DFT results

BiIrTe (space group P213) (temperature: 600, bands: hse06, carriers: holes, doping: 19) was studied in AMSET without the carriers' screening of phonons (r2SCAN's bands fitted to HSE06's, with spin-orbit coupling), where its hole mobility at 600 K (AMSET) equals 129 cm²/Vs, its hole mobility μ$_{h}$ at 600 K along the second-highest-mobility axis (AMSET) equals 129 cm²/Vs, its relative contribution of polar optical phonons to hole scattering in the pure crystal at 600 K equals 88 %, its polar optical phonon scattering rate of holes in the pure crystal at 600 K equals 32.3 per ps, its hole mobility at p = 10¹⁹ cm⁻³ and 600 K (AMSET) equals 110 cm²/Vs and its σ (p = 10¹⁹ cm⁻³, 600 K, AMSET) equals 176 S/cm.
Within r2SCAN+rVV10, GeSiAs$_{2}$ (space group R3m) is found to have an incompressibility of 37 GPa.
Within HSE06, ZrSeS$_{2}$ (space group P2$_{1}$/m) (carriers: electrons) is found to have a smallest principal electron effective mass (HSE06) of 0.39 m_e, a HSE06 conduction-band effective mass in the heavy-mass direction of 5.16 m_e, an assured electron density-of-states effective mass (HSE06) of 0.77 m_e, a HSE06 conduction-band complexity factor of 4.7, an assured Fermi surface complexity factor for electrons from HSE06 of 2.7 and a HSE06 minimum direct CB1–CB2 splitting near the CBM of 0.26 eV.
Within r2SCAN, Lu2IBr5 (space group C2) is found to have a shear modulus G of 3 GPa and a modulus of elasticity of 7 GPa.